First-principles data

Compound & Symmetry & System & Theory & Theoretical band gap [eV] \\
\hline
PtNi7 & P-6m2 & +1.2% biaxial strain in the (0001) plane & HSE06 & 0.00 \\